First-principles data

PbH2GeO4 (space group I-42d), at 6 GPa; r2SCAN; atomic volume 11.0 Å^3/atom